First-principles data

With mBJ, we obtain for SnSiO4 (space group C2/m) a mh* (harmonic average over directions) of 1.855 m₀.

With PBE, we obtain for K3Cu3As2 (space group R-3m) (remark: doubtful) a mh* (harmonic average over directions) of 1.057 m₀.

With r2SCAN, we obtain for YAlGa2N4 (space group I-4) (under uniaxial strain of -1.6% in the [001] direction) a mh* (harmonic average over directions) of 1.678 m₀, an energy relative to the unstrained structure of 0.773 meV/atom and a uniaxial stress (tension positive) of -1.131 GPa.

With PBE, we obtain for Al5As2Sb3 (space group R3m) (fixed Ga5As2Sb3 cell) a mh* (harmonic average over directions) of 0.199 m₀.

With r2SCAN, we obtain for h-boron nitride ((0001) in-plane biaxial strain of +1.5%) (remark: doubtful) a mh* (harmonic average over directions) of 1.004 m₀.

Calculations on PbBi2SnO6 (space group R32) (at 6 GPa) with r2SCAN yield a mh* (harmonic average over directions) of 0.400 m₀.

Calculations on In2GaAl3As6 (space group Cm) with PBE+D3 yield a mh* (harmonic average over directions) of 0.107 m₀.

Calculations on 2H-aluminum monophosphide with PBE yield a mh* (harmonic average over directions) of 0.436 m₀, a VRH shear modulus G of 45.32 GPa, a Young's modulus (Voigt–Reuss–Hill average) of 114.9 GPa, an elastic stiffness constant C11 of 149.2 GPa and an elastic stiffness constant C12 of 56.16 GPa.

With PBE, we obtain for Ba3ZrSn2O9 (space group P4/mmm) a mh* (harmonic average over directions) of 1.863 m₀.

Calculations on AlB4N5 (space group R3m) with PBEsol yield a mh* (harmonic average over directions) of 0.982 m₀.

With LDA, we obtain for Na2Mn2AsSb (space group P4mm) (remark: doubtful: the gap is so narrow that the bands may be inverted) a mh* (harmonic average over directions) of 0.390 m₀.

When unstrained ZnS (phase not stated) is measured, the hole mass is 0.57 m_e (average weighted mass). Calculations on 10H-zinc(II) sulfide (+1.6% (0001) biaxial strain, out-of-plane dimension fixed) with LDA yield a mh* (harmonic average over directions) of 0.357 m₀.

Calculations on GeSi3O8 (space group Cmmm) (+2.4% biaxial strain in the (001) plane) with PBEsol yield a mh* (harmonic average over directions) of 1.341 m₀, an energy relative to the unstrained structure of 12.25 meV/atom and an average in-plane stress (σxx + σyy)/2 (tensile > 0) of 9.783 GPa.

With r2SCAN+rVV10, we obtain for GaBN2 (space group P-62m) (at 1 GPa) a mh* (harmonic average over directions) of 1.163 m₀.

Calculations on Y2In3Al2N7 (space group R3m) with PBE yield a mh* (harmonic average over directions) of 0.911 m₀.

With PBE, we obtain for MgZnSe2 (space group P3m1) a mh* (harmonic average over directions) of 0.365 m₀, a VRH shear modulus G of 19.63 GPa, a Young's modulus (Voigt–Reuss–Hill average) of 52.05 GPa, an elastic stiffness constant C11 of 77.51 GPa and an elastic stiffness constant C12 of 38.30 GPa.

With PBE, we obtain for Na3H6TaO7 (space group R3) (remark: doubtful) a mh* (harmonic average over directions) of 4.901 m₀.

With mBJ, we obtain for Ga4Cl7 (space group R-3m) (at 6 GPa) a mh* (harmonic average over directions) of 2.140 m₀.

Calculations on Al2B2N3As (space group Pmm2) (at 6 GPa) with mBJ yield a mh* (harmonic average over directions) of 0.691 m₀.

With PBE+D3(BJ), we obtain for HfZrS4 (space group P-3m1) (-4.5% strain along the [1-100] axis, no transverse cell relaxation) a mh* (harmonic average over directions) of 0.320 m₀, an energy relative to the unstrained structure of 21.71 meV/atom and a uniaxial stress (tension positive) of -7.149 GPa.

Calculations on Zn3InScO6 (space group R3m) (fixed Zn3InAlO6 cell) with r2SCAN yield a mh* (harmonic average over directions) of 1.122 m₀.

Calculations on Zn2InAl3O8 (space group R-3m) (sheared by +2.4% between the [1-100] and [0001] axes) with PBE+D3(BJ) (remark: doubtful) yield a mh* (harmonic average over directions) of 1.726 m₀.

Calculations on CsCaClI2 (space group P4/mmm) with PBE yield a mh* (harmonic average over directions) of 1.047 m₀.

With r2SCAN, we obtain for BaSr2MgSn2O8 (space group P-3m1) (remark: doubtful) a mh* (harmonic average over directions) of 1.981 m₀.

Calculations on InAlS3 (space group R32) with LDA yield a mh* (harmonic average over directions) of 0.632 m₀, a VRH shear modulus G of 38.44 GPa, a Young's modulus (Voigt–Reuss–Hill average) of 101.7 GPa, an elastic stiffness constant C11 of 157.9 GPa and an elastic stiffness constant C12 of 80.12 GPa.

Calculations on BaSnTi2O6 (space group Amm2) with PBEsol (remark: doubtful) yield a mh* (harmonic average over directions) of 2.299 m₀.

With PBE, we obtain for SnSi7C8 (space group P3m1) (sheared by +2.25% between the [11-20] and [0001] axes) a mh* (harmonic average over directions) of 0.693 m₀, an energy relative to the unstrained structure of 2.343 meV/atom and a shear stress of 2.983 GPa.

Calculations on Pb10S9Se (space group C2/m) with r2SCAN+rVV10 (remark: doubtful) yield a mh* (harmonic average over directions) of 0.147 m₀.

With PBE, we obtain for Na2Pb2Cl3I3 (space group P-4m2) (at 0.5 GPa) a mh* (harmonic average over directions) of 0.614 m₀.

Calculations on Cd3Zn2S4Se (space group R3m) with PBE yield a mh* (harmonic average over directions) of 0.358 m₀.

Calculations on RuTl3 (space group P42/mnm) with r2SCAN (remark: doubtful: the gap is so narrow that the bands may be inverted) yield a mh* (harmonic average over directions) of 0.155 m₀.

Calculations on Al3P2As (space group Cc) with PBEsol yield a mh* (harmonic average over directions) of 0.312 m₀, a VRH shear modulus G of 43.65 GPa and a Young's modulus (Voigt–Reuss–Hill average) of 111.2 GPa.